D019 WIr₃ (#194), Lu at the W position, 1-in-6 replacement by optB86b-vdW -> electronic density of states near the Fermi level (within about 0.4 eV) 0.483 states/eV per atom
Ca₅Pd₄Ag(101) surface (#123), 6.9 Å slab by HSE06 hybrid DFT -> calculated band-gap energy 0.00 eV
Sn₅Ge₃Si₄ (#156), As at the Ge position (next to 3 Ge and 1 Sn), 1-in-9 replacement by r2SCAN meta-GGA -> unit cell dimension a 4.210 Å, c-axis length 20.94 Å, doped-site bond distance d_avg, averaged over the 4 nearest neighbours 2.623 Å, relative change in volume per atom 0.203 %
ScAgSnS4 (Imma) by r²SCAN0 -> calculated widest gap in the density of states around EF 1.773 eV, calculated E_LUMO − E_HOMO 1.773 eV
PuOF (P4/nmm) by SevenNet-0 (machine-learned potential) -> V/N 15.1 Å³/atom
Sc₆Ir₅ (#71) by AM05 (remark: doubtful: it includes the strain energy of another functional's geometry) -> heat of formation -0.88 eV/atom
Y5Si3 (P63/mcm), Cd substituting for Si, 1 in 18 by HSEsol -> electronic density of states near the Fermi level (within about 0.4 eV) 0.475 states/eV per atom
Ir₂Rh (#123) by r2SCAN meta-GGA -> electronic density of states near the Fermi level (within about 0.4 eV) 1.020 states/eV per atom
La2PdZnO6 (R-3) by HSE06 hybrid DFT -> calculated widest gap in the density of states around EF 3.022 eV, calculated E_LUMO − E_HOMO 3.022 eV
Hf₂Zr₂S₅Te₃, sheet by HSE06 hybrid DFT -> electronic density of states near the Fermi level (within about 0.4 eV) 0.097 states/eV per atom
WTiO4 (P21212), (100) surface, 9.3 Å film by HISS -> calculated band-gap energy 1.28 eV
SrMg2Zn2 (I4/mmm), neutral Sr-on-Zn antisite, 25-atom cell, from the pure elements by r2SCAN meta-GGA -> formation enthalpy 1.98 eV